First-principles data

Task: estimate the DFT (r2SCAN) result for Hf3TaN4 (Pmm2, No. 25) (uniaxially strained by +0.75% along [100]).
Answer: a 3.117 angstrom, unit-cell parameter b 5.447 angstrom, c lattice constant 5.357 angstrom, density 14.10 g/cm^3, average nearest-neighbour interatomic distance 2.233 angstrom and d_min(Hf–first shell) 2.242 angstrom

Task: estimate the DFT (r2SCAN) result for MgZrGa6 (P4/mmm, No. 123).
Answer: a 5.853 angstrom, c lattice constant 4.017 angstrom, density 6.442 g/cm^3 and average nearest-neighbour interatomic distance 2.872 angstrom

Q: What does hybrid DFT (HSE06) give for TlCdRhCl6 (P312, No. 149)?
A: The a is 6.545 angstrom, the c lattice constant is 7.107 angstrom, the density is 3.983 g/cm^3, the average nearest-neighbour interatomic distance is 2.478 angstrom, the d_min(Tl–first shell) is 3.250 angstrom and the longest Tl–neighbour distance in the first coordination sphere is 3.250 angstrom.

Q: What does DFT (r2SCAN) give for Sn6Si3Ge (R3m)?
A: The a is 4.347 angstrom, the c lattice constant is 53.29 angstrom, the density is 4.965 g/cm^3, the average nearest-neighbour interatomic distance is 2.591 angstrom, the d_min(Si–first shell) is 2.406 angstrom and the longest Si–neighbour distance in the first coordination sphere is 2.644 angstrom.